crystal; space group; method; bulk modulus [GPa]
Hf2P2TeSe; Imm2; BEEF-vdW; 102
BaMgAg2Si; I-4m2; PBEsol; 56